First-principles data

Task: estimate the HSE06 result for monoclinic potassium sodium indium chloride K2Na3InCl6 (C2/m).
Answer: computed bandgap 3.8 eV

Q: What does r2SCAN give for cubic lead gadolinium aluminum oxide Pb2GdAl3O8 (Pn-3m)?
A: The computed bandgap is 3.3 eV.